Simulation summary

LAK ΔSCF on r2SCAN geometries gives an In atom (neighbours O at 2.09, 2.12, 2.14, 2.24, 2.28 and 2.60 Å; nearest metal Zn at 3.12 Å) in amorphous InGaZnO4 (defect-free, quenched sample 2) (remark: not checked against measurements; a learned potential made the glass) a core-electron binding energy shift ΔCEBE of In 3d from the In mean in the defect-free film of -0.23 eV.